First-principles data

compound, space group, system, theory, remark, result
Os2P2NCl, Pc, "(010) surface, 16.8 Å film", PBE, doubtful: it includes the strain energy of another functional's geometry, surface energy σ 0.1 J/m²
half-Heusler NiMnSb, "F-43m, no. 216", "(110) surface, 10.3 Å film", PBEsol, -, surface energy σ 1.4 J/m²
AgReO4, "I4_1/a, no. 88", "(001) surface, 8.7 Å film", PBE0@PBE, -, conduction band minimum below the vacuum level 4.4 eV
ZrTiGe2Si2, C2, -, PBE, -, D(E) averaged from about 0.4 eV below to about 0.4 eV above EF 0.361 states/eV per atom